Simulation summary

bare Si(100), with buckled dimers (p(2×2)), reaction GeCl4 → GeCl3* + Cl*, 1.18 nm² cell, gas at 10 Pa by transition-state theory on optB88-vdW//r2SCAN+rVV10 (remark: r2SCAN+rVV10 missed its lab check on sticking probabilities; a lower path may exist; a lower, reacted state exists) -> log10 of the site-normalized net reaction rate in s⁻¹ at 150 °C, with competing channels neglected 4.2, log10 of the site-normalized net reaction rate in s⁻¹ at 250 °C, with competing channels neglected 4.0, log10 of the site-normalized net reaction rate in s⁻¹ at 350 °C, with competing channels neglected 3.6, log10 of the site-normalized net reaction rate in s⁻¹ at 450 °C, with competing channels neglected 3.3
low-density amorphous structure of InGaZnO4 at 4.75 grams per cubic centimetre, Ga atom (bonded to 4 O at 1.80 to 1.93 Å), defect-free quenched configuration #4 by HSE06 on r2SCAN geometries (remark: such values missed their lab check; a learned potential made the glass) -> NQCC C_Q for Ga-71 19.2 MHz
alpha-quartz SiO2, silicon-site phosphorus complexed with silicon-site gallium, charge -1, spin 1/2, about C1 symmetry, nucleus: O with 1 Si at 1.61 Å and 1 P at 1.69 Å, 1.69 Å from the atom with the most spin by r2SCAN on HSE06 geometries (remark: this charge is never the stable one) -> ¹⁷O quadrupole coupling constant -5.85 MHz, spin density integrated over the atom's Voronoi cell 0.174 electrons
free-standing (0001) film of 5 cation layers cut from layered hexagonal (P63/mmc) ZnO, indexing cell: 3.4 × 3.4 × 4.4 Å, adsorbates: none by LDA on r2SCAN+rVV10 geometries (remark: not checked against measurements) -> γ_surf (mean of both faces) 0.65 J m-2, relative energy (bulk P63mc wurtzite taken as zero) 288.6 meV per cation, energy of the crystal that it was cut from relative to the bulk wurtzite (P63mc) phase 123.7 meV per cation, abs(E_vac(top face) − E_vac(bottom face)) 0.00 eV
interstitial O in amorphous In-Zn-O with an In/Zn atomic ratio of 1/2, charge -2, as an oxide ion, with O bonded to Zn at 1.91 Å, Zn at 1.94 Å, Zn at 1.95 Å by r²SCAN (remark: a learned potential made the glass; in a larger cell the conduction band may take its electrons) -> highest harmonic vibrational frequency of the defect atoms (host fixed) 541 cm⁻¹, net Bader charge of that oxygen atom -1.29 e
Hf on Mo's site beside a vacancy of Te in free-standing monolayer 2H-MoTe2 by r2SCAN+rVV10 (remark: such values missed their lab check) -> charge-state transition level (1+/0) referenced to the VBM 0.11 eV, charge-state transition level (1+/0) under the CBM 1.07 eV, Fermi-level position of the +1/0 charge-state transition, with the vacuum level as zero -4.97 eV, charge-state transition level (0/1-) referenced to the VBM 0.44 eV, charge-state transition level (0/1-) under the CBM 0.73 eV, Fermi-level position of the 0/-1 charge-state transition, with the vacuum level as zero -4.63 eV
gaseous (CF3CO)2O⁺, doublet, cation of: trifluoroacetic anhydride by ωB97X-D3(BJ) -> maximum Hirshfeld net spin (α − β) at any one fluorine centre 0.01, minimum Hirshfeld spin population on any C atom 0.00, maximum Hirshfeld net spin (α − β) at any one carbon centre 0.04, minimum Hirshfeld spin population on any O atom 0.03, maximum Hirshfeld net spin (α − β) at any one oxygen centre 0.42
HBr adsorbed on bare Si0.5Ge0.5(100), with buckled dimers (p(2×2)), coverage 0.82 per nm², reacted: split into Br (on Si) and H (on Ge), 1 Br-H bond opened by RPBE-D3//r2SCAN+rVV10 (remark: the same calculation in r2SCAN+rVV10 missed its lab check; one random arrangement of the alloy; other products may be lower) -> reactive chemisorption energy, gas-phase reference (negative = exothermic) -2.08 eV
amorphous 2:1:1 indium-gallium-zinc oxide, O atom (bonded to 2 In, 1 Ga and 1 Zn; 2.86 Å from the defect) at interstitial H (charge -1; as H on metal; nearest metals Ga at 1.8 Å, In at 2.1 Å, Zn at 2.6 Å, Zn at 2.7 Å and In at 3.0 Å) by r²SCAN (remark: not checked against measurements; a learned potential made the glass; usually not the lowest form at this charge; without the cell's charged background, about 0.2 eV higher per unit of positive charge; with the core hole its sign may differ) -> initial-state O 1s core-level shift (CLS) from the mean O binding energy in the defect-free film -0.14 eV, initial-state contribution to the O 1s binding energy shift, referenced to the same atom with no defect present -0.02 eV
zinc blende GaN with Hf on 6.25% of the cation sites and compensating vacancies on 2.08% of the cation sites, stress-free, one quasi-random Ga44Hf3N48 cell by r²SCAN (remark: not checked against measurements) -> a-axis lattice parameter 4.529 Å
Σ29 (520)[001] coincidence site lattice symmetric tilt boundary in fcc rhodium by r²SCAN (remark: not checked against measurements) -> W_sep 3.98 J m-2
reaction Mo(C2H5)Cp2Cl* → MoCp2Cl* + C2H5* on Mo(110) by rev-vdW-DF2 (remark: this method missed its lab check; a lower path, on which other bonds change too, may exist) -> activation energy (E_a) relative to the adsorbed reactant state 0.84 eV
adsorbed PF3 on the (111) surface of platinum, cell cross-section 1.29 nm^2 by harmonic free energies on r2SCAN+rVV10//rev-vdW-DF2 (remark: rough, and ignores reactions) -> θ_eq(200 °C, 10 Pa PF3) 4.7 per nm², θ_eq(300 °C, 10 Pa PF3) 4.7 per nm², θ_eq(400 °C, 10 Pa PF3) 3.9 per nm²
60°-aligned MoS2 (bottom)/WS2 (top) heterobilayer with stacking order AbA-BaB, sites lettered from the bottom, anions in capitals, strained to a common lattice, doped by two symmetric gates, carriers at 300 K, atoms held fixed, steps are vacuum above minus below, each extrapolated to the plane midway between the outermost atoms by r2SCAN+rVV10 (remark: this method missed its lab check) -> potential step at a p-type carrier density of 3×10¹³ cm⁻² 88.8 mV, potential step at a p-type carrier density of 1×10¹³ cm⁻² 53.8 mV, potential step at a p-type carrier density of 0.3×10¹³ cm⁻² 38.2 mV, electrostatic potential jump in the absence of free carriers 30.9 mV, electrostatic potential step Δφ at a 2D electron density of 0.3×10¹³ cm⁻² 61.6 mV, electrostatic potential step Δφ at a 2D electron density of 1×10¹³ cm⁻² 132.6 mV
methanol adsorbed on clean Ru(0001), molecular adsorption, coverage 0.99 nm⁻² by RPA@PBEsol//r2SCAN+rVV10 (remark: this method missed its lab check) -> electronic adsorption energy ΔE_ads, exothermic negative -0.63 eV
an isolated pair of neutral Ar and Cr atoms, lowest electronic state found, relative to the separate atoms by scalar-relativistic PBE0 (remark: not checked against measurements) -> E_int at R = 1.1 Å 51.56 eV, E_int at R = 1.2 Å 35.13 eV, E_int at R = 1.3 Å 24.13 eV, E_int at R = 1.4 Å 16.59 eV, E_int at R = 1.5 Å 11.41 eV, E_int at R = 1.6 Å 7.885 eV
elementary step RhCl(PF3)2* + AlI3* → Rh(PF3)2* + AlClI3* on Al/Rh-terminated RhAl(110) by harmonic transition-state theory on r2SCAN+rVV10//rev-vdW-DF2 (remark: the same calculation in rev-vdW-DF2 missed its lab check on barriers; only an estimate, as no saddle converged; further bonds break past the saddle) -> common logarithm of the rate constant of the forward reaction in s⁻¹ per site, at 200 °C and unit coverages 8.9, common logarithm of the rate constant of the forward reaction in s⁻¹ per site, at 300 °C and unit coverages 9.5, common logarithm of the rate constant of the forward reaction in s⁻¹ per site, at 400 °C and unit coverages 9.9, base-10 logarithm of the per-site reverse rate constant in s⁻¹ at 300 °C and unit coverages 5.4
Co-doped tetragonal (P42/nmc) HfO2 with Co on 6.25% of cation sites and compensating vacancies on 3.12% of O sites, no applied stress, one SQS realization with cell contents Hf30Co2O62 by r2SCAN+rVV10 (remark: this method missed its lab check; the tetragonal cell is distorted, and is tetragonal only on average) -> tr(ε^S)/3 (static, relative) 31.9, lowest principal low-frequency permittivity at constant strain, electronic plus ionic 19.4, intermediate principal low-frequency dielectric constant at constant strain, ionic plus electronic 31.0, largest principal static ε_r at constant strain 45.1
isolated neutral Ti–I atom pair, lowest-energy electronic solution found, vs. two non-interacting atoms by scalar-relativistic MP2 (remark: not checked against measurements) -> E_int at R = 0.4 Å 3597.1 eV, E_int at R = 0.45 Å 2618.8 eV, E_int at R = 0.5 Å 1942.8 eV, E_int at R = 0.6 Å 1077.4 eV, E_int at R = 0.7 Å 636.1 eV, E_int at R = 0.8 Å 402.7 eV
β-Si3N4 (#176), titanium interstitial, spin-polarized, total moment 2 μB at charge state 0 and 1 μB at charge state -1, not the lowest-energy structure but a metastable one at charge state 0 by HISS (remark: one charge is never the lowest (negative U)) -> mass-weighted lattice relaxation ΔQ between the 0 and -1 charge states 2.97 amu^½ Å, max. atomic displacement, 0/-1 0.40 Å
the gas-phase reaction TaF5(NH2Me) → TaF5 + MeNH2 by a collision-limit estimate on CCSD(T)//PBE0-D3(BJ) (remark: not checked against measurements) -> log10 of an upper bound on the high-pressure rate constant in s⁻¹ at 200 °C 1.7, log10 of an upper bound on the high-pressure rate constant in s⁻¹ at 300 °C 4.5, log10 of an upper bound on the high-pressure rate constant in s⁻¹ at 400 °C 6.4
bare C54-TiSi2(001), Si atom (in SiH2; bonded to 2 H, and to 2 Si and Ti of the surface) of reacted SiH2I2 (split into SiH2 (on Si and Ti) and 2 × I (on Ti)), coverage 0.64 per nm² by RPBE ΔSCF on r2SCAN+rVV10 geometries (remark: not checked against measurements; the thin slab distorts; the surface is metastable, as it has a lower form; other products may be lower) -> chemical shift of the silicon 2p3/2 binding energy relative to Si with 2 H and 2 I neighbours in SiH2I2 vapour, with the surface's pre-adsorption work function added -4.73 eV
Y-doped tetragonal (P42/nmc) Hf0.5Zr0.5O2 with Y on 6.25% of cation sites and compensating vacancies on 1.56% of O sites, no applied stress, one SQS realization with cell contents Hf15Zr15Y2O63 by r2SCAN+rVV10 (remark: not checked against measurements) -> calculated E_g (counting any defect levels) 4.67 eV
AlN(10-10) with one NH2 on each surface Al atom and one H on each surface N atom, Al atom (in C4H10AlO; bonded to O and C, and to 2 N of the surface) of the adsorbed product of the step N-H* + AlMe2(OiPr) → N-AlMe(OiPr)* + CH4, θ = 1.08 nm⁻² by r2SCAN ΔSCF on r2SCAN+rVV10 geometries (remark: its lab check passed, but had no case like this; its calibration, in a metal, may not carry over; the product may have lower forms) -> Al 2p3/2 core ionization energy (relative to the vacuum level of the surface with no adsorbate, calibrated using one experimental peak) 77.58 eV